amorphous Ga-Zn oxide (Ga:Zn = 1:2), O atom (bonded to 1 Ga and 3 Zn at 1.93 to 2.02 Å), defect-free, quenched sample 1
functional: DFT (r2SCAN)
remark: such values missed their lab check; a learned potential made the glass
¹⁷O quadrupole coupling C_Q (eQV_zz/h): 1.46 MHz
electric field gradient asymmetry parameter: 0.59

clean (110) facet of W, reaction RuCpEt(CO)2 → Ru(C5H5)(CO)2* + Et* (RuCpEt(CO)2 = dicarbonyl(cyclopentadienyl)(ethyl)ruthenium), simulation cell cross-section 1.13 nm²
functional: r²SCAN+rVV10
remark: not checked against measurements
reaction energy to the adsorbed products relative to the separated reactants (annealed surface): -5.75 eV

one B atom filling a single Ru vacancy 4.3 Å beneath the Al-terminated (100) facet of RuAl, relaxed B position: off-site
functional: BEEF-vdW on rescaled rev-vdW-DF2 geometries
remark: the same calculation in rev-vdW-DF2 missed its lab check on pure metals
substitutional impurity formation energy (μ_B set by gaseous BH3 minus 3/2 H2, μ_Ru by bulk solid Ru): 1.49 eV

indium gallium zinc oxide (ZnInGaO4) (R3m, rhombohedral), substitutional Sc on the In site (Sc_In), chemically ordered cell with 1 × 10²⁰ neutral defects per cm³, at 300 K within the relaxation time approximation
functional: r²SCAN + T-matrix and Boltzmann transport
remark: this method missed its lab check; the real, disordered material conducts heat much less well
50% accumulation frequency of the lattice thermal conductivity: 1.7 THz
phonon mean free path Λ corresponding to a normalized cumulative thermal conductivity of 50%: 190 nm

gaseous Co(tmeda), name: (tetramethylethylenediamine)cobalt
functional: ωB97M-V without VV10//ωB97X-D3(BJ)
remark: a ground state's spin is unsure
dipole moment μ: 6.33 D

(001)-oriented SrRuO3/P4mm-PbTiO3/SrRuO3 heterostructure with RuO2-terminated electrodes under short-circuit boundary conditions, ferroelectric thickness 17 cation layers, PbO terminal planes, -3% strain along both in-plane axes, cubic perovskite SrRuO3 contacts strained to match the film, ideally abrupt interfaces, one domain
functional: r²SCAN+rVV10
remark: not checked against measurements; carriers spilled into the film in r2SCAN+rVV10, so barriers and fields reflect a pinned band edge, not the interface
polarization perpendicular to the film for the geometry of its central layers, taken at zero electric field: 105.7 μC/cm²

vacant O site near the boundary between non-crystalline Al2O3 and non-crystalline InGa3Zn2O8, d = 1.9 Å from interface 1 into a-Al2O3, first shell 2 Al / 1 Ga
functional: DFT (r2SCAN)
remark: one site in one model; one charge is only metastable; a nearby site is lower; a lower state of another sort isn't counted; a lower structure may be missing; the same calculation in HSE06 missed its lab check
E(+2/+1) − EV, with EV of amorphous InGa3Zn2O8: 2.51 eV
E(+2/0) − EV, with EV of amorphous InGa3Zn2O8: 2.32 eV

aqueous reaction with reactants HF and Te(GeH3)(GeH2OH) and products TeH(GeH3) and GeH2F(OH), in pure water, 1 M undissociated molecules, continuum solvation only
functional: ωB97M-V/C-PCM//B3LYP-D4
remark: checked against only a few measurements
Gibbs free energy change for the reaction at 25 °C: -11.1 kJ mol⁻¹